First-principles data

| Crystal | Space group | System | Method | Remark | Theoretical E_g^dir [eV] | lab value |
|---|---|---|---|---|---|---|
| Cu₂InGaO₄ | P3̄m1 | pressure: 12 GPa | PBE | - | 1.283 | - |
| cubic Ba₂BiSbO₆ | - | (001)-plane biaxial strain: -1.2% | HSE06@PBE | - | 4.040 | - |
| Li₂HfMoO₆ | R3 | (0001)-plane biaxial strain: -1.6% | HSE06 | - | 4.523 | - |
| anatase TiO2 | I41/amd | +0.5% biaxial strain in the (110) plane | RPBE | - | 2.350 | unstrained TiO2 (anatase, I41/amd): smallest direct gap 3.5 eV |
| zirconium diselenide | - | two-dimensional structure | revPBE | - | 1.167 | - |
| LiHNb₂O₆ | R3 | pressure: 3 GPa | PBE0@PBE | - | 5.796 | - |
| SnSi₃C₂Ge₂ | Cm | (001)-plane biaxial strain: +1% | r²SCAN | doubtful: the gap is so narrow that the bands may be crossed or inverted | 0.255 | - |
| In₂GaAlO₆ | R3 | - | HSE06@PBE | - | 3.557 | - |